First-principles data

hexagonal Na3Bi [P63/mmc, No. 194], (10-10) facet, 4.7-Å-thick slab by HSE06 hybrid DFT → electron affinity 2.41 eV